{"formula": "Rb2AgVS4", "sg": "Fddd", "xc": "r2SCAN + SOC", "a-axis electrical conductivity per relaxation time σ/τ of the undoped material at 900 K [×10¹⁸ per Ω m s]": 0.0019, "ratio of b-axis electrical conductivity to relaxation time at 900 K without doping [×10¹⁸ per Ω m s]": 0.00050, "undoped electrical conductivity over relaxation time along the c axis at 900 K [×10¹⁸ per Ω m s]": 0.00016}
{"formula": "magnesium titanium nitride MgTiN2", "sg": "Pnma", "xc": "r2SCAN + SOC", "remark": "The undoped crystal's own electrons and holes change the coefficient by 10 μV/K or more up to 10¹⁸ per cm³ at 900 K, and the second set's often at heavier doping and lower temperature too. Those values hang on the gap, and on giving electrons and holes the same relaxation time. r2SCAN usually makes a gap too narrow. HSE06 gives these bands a gap of 1.65 eV", "σ/τ (undoped, 600 K) [×10¹⁸ per Ω m s]": 0.00061, "σ/τ (undoped, 900 K) [×10¹⁸ per Ω m s]": 0.022}